According to r2SCAN, the (10-11) surface of LaPt5 [P6/mmm] (ending in half a plane of Pt over Pt and LaPt2) has a γ_surf of 1.84 J m-2.
According to r2SCAN, the tetragonal BaMg2Ge2(001) surface [I4/mmm, no. 139] (terminated by a half layer of Ba over Ge) has a γ_surf of 0.72 J m-2.
At the r2SCAN+rVV10 level, the monoclinic Yb(H2PO2)3(100) surface [C2/m, no. 12] (terminated by H over 2 H, H and P) shows a γ_surf of 0.17 J m-2.
At the r2SCAN level, the hexagonal MgCr6P4(11-20) surface [P-6m2, no. 187] (terminated by P over 2 Cr) shows a γ_surf of 1.53 J m-2.
According to r2SCAN, the tetragonal LaIrGe3(100) surface [I4mm, no. 107] (terminated by LaIrGe3 over LaIrGe3) has a γ_surf of 1.05 J m-2.
According to r2SCAN, the monoclinic YSc3O(001) surface [P2_1/c, no. 14] (terminated by Sc2O over YSc) has a γ_surf of 1.20 J m-2.
According to r2SCAN, the cubic Zn4P6N12S(100) surface [I-43m, no. 217] (terminated by a half layer of P over 2 Zn) has a γ_surf of 2.13 J m-2.
According to r2SCAN, the (110) surface of HfTaFe4 [F-43m] (ending in half a plane of Fe over HfTaFe2) has a γ_surf of 2.82 J m-2.
At the r2SCAN level, the (100) surface of Ru2AlSn [Fm-3m] (ending in half a plane of Ru over AlSn) shows a γ_surf of 2.51 J m-2.
According to r2SCAN, the rhombohedral LaCr6S8(10-11) surface [R-3, no. 148] (terminated by a half layer of La over S) has a γ_surf of 0.65 J m-2.
According to r2SCAN, the monoclinic Ca2GaNbO6(111) surface [C2/m, no. 12] (terminated by 2 O over O) has a γ_surf of 1.31 J m-2.
At the r2SCAN level, the (01-12) surface of GaZr2(PO4)3 [R-3c] (ending in half a plane of GaO2 over PO2) shows a γ_surf of 0.66 J m-2.
At the r2SCAN+U level, the (001) surface of HfVO4 [C2/m] (ending in O over O and HfV) shows a γ_surf of 0.94 J m-2.
According to r2SCAN+U, the orthorhombic AlWO4(111) surface [Cmmm, no. 65] (terminated by 2 O over AlW) has a γ_surf of 1.46 J m-2.
At the r2SCAN level, the (10-11) surface of MnCo2Al4 [R-3m] (ending in Al over Co, Al and Mn) shows a γ_surf of 2.18 J m-2.
At the r2SCAN level, a (001) slab of monoclinic Sr2GeO4 (strontium orthogermanate) [P2_1/c, no. 14] (terminated by SrO over O) shows a γ_surf of 0.83 J m-2.